cerium iridium germanide Ce2IrGe (space group P2_1/m) by SevenNet-0 (machine-learned potential) (remark: without LO-TO splitting) -> highest optical phonon frequency at Γ 180 1/cm